Calculated properties

DFT-PBEsol gives the (100) surface of Sr3AsSb [Pmmn] (4.7 Å film) an electron affinity χ of 2.71 eV.
SOGGA gives the (11-20) surface of CdHg2Zn2Se5 [R3m] (film 8.4 angstroms in thickness) an electron affinity χ of 4.41 eV.
r2SCAN+rVV10 gives a two-dimensional structure of Bi3SbGa2Te9 [Cm] (number of layers: 2) (remark: doubtful) an electron affinity χ of 4.69 eV.
hybrid DFT (HSE06) predicts that the (1 0 0) surface of GaAlBAs3 [Imm2] (film 3.8 angstroms in thickness) has an electron affinity χ of 3.51 eV.
hybrid DFT (HSE06) predicts that the (0 1 0) surface of Ba2Se3 [Cmc21] (film 4.4 angstroms in thickness) has an electron affinity χ of 2.44 eV.
hybrid DFT (HSE06) gives the (1 0 0) surface of MgCd4S5 [I-4m2] (film 4.1 angstroms in thickness) an electron affinity χ of 3.43 eV.
WC predicts that the (1 0 0) surface of Mg2Cd3S5 [I-4m2] (film 8.2 angstroms in thickness) has an electron affinity χ of 3.82 eV.
DFT-PBEsol gives a sheet of Pt4S3Se5 (remark: doubtful) an electron affinity χ of 4.18 eV.
DFT-PBEsol gives a two-dimensional structure of HfSnS4 an electron affinity χ of 5.67 eV.
DFT (r2SCAN) predicts that the (101) surface of PdTl2Br2Cl4 [I4/mmm] (11.3 Å film) has an electron affinity χ of 5.98 eV.
hybrid DFT (HSE06) predicts that the (11-20) surface of delafossite ScCuO2 [R-3m] (film 4.8 angstroms in thickness) has an electron affinity χ of 1.56 eV.
DFT (r2SCAN) gives the (0 0 1) surface of Li4SeO5 [C2/c] (film 7.8 angstroms in thickness) an electron affinity χ of 2.19 eV.
rVV10 predicts that a two-dimensional structure of WSSe [Pnma] (1L nanosheet) has an electron affinity χ of 3.83 eV.
DFT (r2SCAN) predicts that the (11-20) surface of Ge5S2Se2Te [R3m] (film 7.8 angstroms in thickness) has an electron affinity χ of 3.95 eV.
DFT (r2SCAN) gives a sheet of TiSn3S8 [P2/m] (2 layers) an electron affinity χ of 5.97 eV.
sX-LDA gives the (1 1 0) surface of HfNH [F-43m] (film 5.2 angstroms in thickness) an electron affinity χ of 3.56 eV.
hybrid DFT (HSE06) gives a slab cut parallel to the (110) plane of barium vanadium sulfide (BaVS3) (≈11 Å thick, S → O substitution at the outermost S sites) (remark: doubtful) an electron affinity χ of 3.18 eV.
DFT (LDA) predicts that the (1 1 0) surface of Rb2KCoH6 [Fm-3m] (film 11.7 angstroms in thickness) has an electron affinity χ of 1.99 eV.
hybrid DFT (HSE06) gives the (1 0 1) surface of MnFe2F8 [I-42m] (film 8.7 angstroms in thickness) (remark: not the ground state) an electron affinity χ of 6.42 eV.
DFT-PBEsol predicts that the (1 1 0) surface of SrScAgSSe2 [Cmcm] (film 3.8 angstroms in thickness) has an electron affinity χ of 3.82 eV.
DFT (r2SCAN) predicts that the (0 0 1) surface of lisiguangite (CuPtBiS3) (film 12.5 angstroms in thickness) has an electron affinity χ of 4.30 eV.
DFT (r2SCAN) gives the (1 0 0) surface of HgZn4Te5 [I-4m2] (film 8.7 angstroms in thickness) an electron affinity χ of 3.67 eV.
rev-vdW-DF2 predicts that a two-dimensional structure of Hf2ZrTiSe8 [P2] (number of layers: 2) has an electron affinity χ of 5.46 eV.
LAK predicts that the (010) surface of AgBi2S3Cl [P21/m] (7.9 Å film) has an electron affinity χ of 4.09 eV.